Computed values

LDA gives ScBN₂ in P6̄m2 a V/N of 10.4 Å³ per atom.

r2SCAN gives MgHgSeTe in Pmm2 a lowest optical phonon frequency at Γ (imaginary shown as negative) of 27.03 1/cm.

PBE0@PBE predicts that In₂GaAlN₄ in Cm has a computed band gap E_g of 2.34 eV.

rSCAN predicts that CdTe (+3.6% uniaxial strain along [001], other dimensions held) has a computed band gap E_g of 0.94 eV. In experiments on unstrained CdTe (sphalerite, F-43m), the band gap is 1.5 eV (at Γ).

vdW-DF-C09 predicts that Mn₇Co in Pmmm has an electronic DOS in a window of about ±0.2 eV centered on the Fermi energy of 1.294 states/eV per atom, a spin polarization ratio near the Fermi energy of 12.23 % and a largest on-site spin moment of 1.842 μB.

SevenNet-l3i5 (machine-learned potential) gives IrCu in Pm3̄m an enthalpy of formation of 0.29 eV atom⁻¹.

PBEsol gives perovskite CsCdF₃ (+2% biaxial strain in the (111) plane) a computed band gap E_g of 3.13 eV.

GFN1-xTB (tight binding) gives Co3NiSi8 in Cmmm (+2% uniaxial strain along [100], other dimensions held) a strain energy per atom of 3.285 meV/atom and a tension-positive uniaxial stress of 3.872 GPa.

PBEsol gives La₂FeSnS₆ in Fm3̄m a V/N of 20.8 Å³ per atom.

SevenNet-l3i5 (machine-learned potential) gives CdSc₂SnO₆ in P6̄m2 a lowest optical phonon frequency at Γ (imaginary shown as negative) of -202.3 1/cm.

HSE03 gives ScGaB₂N₄ in Amm2 a computed smallest valence-to-conduction band gap at the same k-point of 2.983 eV.

PBEsol gives IrCo₇ in P6̄m2 (+3% biaxial strain in the (0001) plane, other dimensions held) a ⟨d_NN⟩ of 2.477 Å, a minimum first-shell distance around Ir of 2.606 Å and a d_max from Ir to its first coordination shell of 2.610 Å.

r2SCAN predicts that Sn5Ge3O8 in Imm2 (+2.25% biaxial strain in the (001) plane, other dimensions held) has an electron effective mass m* of 0.28 m0.

PBE predicts that ordered TiGa₀.₅Al₀.₅ in Cmmm (+1.5% uniaxial strain along [010]) has a d_max from Al to its first coordination shell of 2.850 Å and an average lateral strain of -0.475 %.

LDA gives Sn2TiTaO6 in Pmm2 (remark: doubtful: a missing or small moment may come from starting with too little spin, or none) an electronic DOS in a window of about ±0.2 eV centered on the Fermi energy of 0.302 states/eV per atom.

HSEsol predicts that ordered Sn₀.₅Si₀.₅O₂ in Cmmm has a computed smallest valence-to-conduction band gap at the same k-point of 4.007 eV.